crystal  system  functional  remark  net number of unpaired spins (0.9 Å apart)  net number of unpaired spins (1 Å apart)  net number of unpaired spins (1.1 Å apart)  net number of unpaired spins (1.2 Å apart)  net number of unpaired spins (1.3 Å apart)  net number of unpaired spins (1.4 Å apart)
F + Ta system (two neutral atoms in free space)  lowest state identified, spin-unrestricted SCF  scalar-relativistic r2SCAN  spin-contaminated, so the true ground state's may differ  0.00  0.00  0.00  0.00  0.00  0.00